Q: What does r²SCAN+rVV10 give for tetragonal ordered Ta5Se0.5S1.5 (space group P4mm, no. 99)?
A: The E_form is -0.57 eV/atom.